Computed values

Co5MoWNb [Amm2, No. 38]
functional: GGA-PBEsol
formation energy from the elements: -0.03 eV atom⁻¹

AuZnNi8Lu2 [P-4m2, No. 115]
functional: r2SCAN meta-GGA
calculated energy gap: 0.00 eV